With HSE06, we obtain for a random alloy of As2S0.312Se2.688 in P2_1/c, #14 a calculated band gap in the presence of spin-orbit coupling of 2.04 eV, a calculated direct band gap of 2.37 eV and a calculated band-gap bowing of 0.35 eV.

With HSE06, we obtain for a random alloy of LixAg1−xTaO3 (x = 0.5) in R3c, #161 a calculated band gap in the presence of spin-orbit coupling of 3.87 eV.